Calculated properties

* (101) tetragonal MgGa2Te4 surface (#121), 10.7 Å film: HISS electron affinity (EA) 4.01 eV
* Zr3TiS8, two-dimensional structure: r2SCAN meta-GGA electron affinity (EA) 5.60 eV
* (11-20) hexagonal LiAuC2 surface (#187), 13.1 Å film: DFT-LDA electron affinity (EA) 4.95 eV
* (110) orthorhombic Hg2SeTe surface (#31), 8.0 Å film: HSE06 hybrid DFT electron affinity (EA) 4.06 eV
* (010) orthorhombic YNbN2O surface (#26), 18.5 Å film: r2SCAN meta-GGA electron affinity (EA) 2.93 eV
* K2Li3Br5 (C2/m), (010) surface, 4.2 Å film: r2SCAN meta-GGA electron affinity (EA) 1.58 eV
* Ba2CaB2S6 (C2/m), (100) surface, 14.9 Å film: MS2 electron affinity (EA) 2.05 eV
* Sn3S2Se4, sheet: WC electron affinity (EA) 5.20 eV
* Mg3Hg2Se5 (I-4m2), (100) surface, 4.3 Å film: HSE06 hybrid DFT electron affinity (EA) 3.69 eV
* (11-20) hexagonal Si3C surface (#187), 6.8 Å film: HSE06 hybrid DFT electron affinity (EA) 4.55 eV
* KNa4I5 (I4/mmm), (110) surface, 9.8 Å film: HSE06 hybrid DFT electron affinity (EA) 1.79 eV
* Mg2HgZnTe4 (P3m1), (11-20) surface, 4.5 Å film: SG4 electron affinity (EA) 3.16 eV
* Al2AsSb (Pmc21), (010) surface, 14.4 Å film: DFT-LDA electron affinity (EA) 4.31 eV
* (001) orthorhombic RbInPo surface (#63), 13.8 Å film: HSEsol (remark: doubtful: this k-mesh is coarse for a metal) electron affinity (EA) 2.92 eV
* (010) orthorhombic Cd4HgS4Te surface (#44), 8.5 Å film: HSE06 hybrid DFT electron affinity (EA) 4.13 eV
* (100) orthorhombic SnPtO4 surface (#65), 9.8 Å film: HSEsol electron affinity (EA) 7.57 eV
* (100) monoclinic SrTcO3 surface (#12), 6.1 Å film: HISS electron affinity (EA) 2.07 eV
* Ca2PbSnO6 (P21/c), (010) surface, 8.7 Å film: GGA-PBEsol electron affinity (EA) 5.26 eV
* Mo3S2Se4, neutral Mo vacancy defect (next to 1 S and 5 Se) in a sheet, 27-atom cell: GGA-PBEsol (remark: doubtful) electron affinity (EA) 4.84 eV
* triclinic PtTeSe4 (#2), two-dimensional structure, 1 layer: r2SCAN+D3(BJ) electron affinity (EA) 4.53 eV
* Pb3SnS2Se2 (P4/mmm), (110) surface, 14.9 Å film: MGGAC electron affinity (EA) 3.62 eV
* (11-20) hexagonal ScSH surface (#187), 8.7 Å film: WC electron affinity (EA) 3.50 eV
* (100) tetragonal InSb surface (#136), 11.9 Å film: HSE06 hybrid DFT electron affinity (EA) 4.00 eV; vs experiment: InSb (cubic, F-43m): electron affinity 4.59 eV
* (010) monoclinic Rb2ZrCl4Br2 surface (#12), 14.5 Å film: DFT-LDA electron affinity (EA) 4.00 eV
* (11-20) trigonal Cs2LiIrBr6 surface (#164), 11.2 Å film: HISS electron affinity (EA) 3.04 eV
* (100) tetragonal CsK2AsO4 surface (#121), 12.7 Å film: HSE06 hybrid DFT electron affinity (EA) 1.65 eV
* monoclinic HfZrSSe3 (#8), two-dimensional structure, 3 layers: mBEEF (remark: doubtful) electron affinity (EA) 5.33 eV
* Na3Sr3Sb2Bi, (10-10) film, about 14 Å thick (on the ordered crystal's own axes), with Ba for the outermost Sr: GGA-PBEsol electron affinity (EA) 2.03 eV
* monoclinic RhPoBr (#12), two-dimensional structure, 2 layers: optB88-vdW electron affinity (EA) 4.29 eV
* wolframite-type FeVO4 (P2/c), (001) surface, 7.1 Å film: HSE06 hybrid DFT (remark: not the ground state) electron affinity (EA) 5.21 eV
* AlGeTe3, neutral Te vacancy defect in a sheet, 40-atom cell: HSE06 hybrid DFT electron affinity (EA) 3.94 eV
* Ca2SnS4 (Pbam), (100) surface, 14.1 Å film: r2SCAN+D3(BJ) electron affinity (EA) 4.80 eV